{"formula": "HfTi2", "sg": "#12", "case": "ε = +2.4% along [001], all other strain components zero", "xc": "PET-OMat-S (machine-learned potential)", "energy relative to the unstrained cell [meV/atom]": 5.332, "uniaxial stress, positive in tension [GPa]": 3.670}
{"formula": "Mg2CdZn3Se6", "sg": "#156", "case": "(11-20) in-plane biaxial strain of -0.5%", "xc": "CHGNet 0.3.0+D3(BJ) (machine-learned potential)", "energy relative to the unstrained cell [meV/atom]": 0.186, "mean in-plane stress, positive in tension [GPa]": -0.217}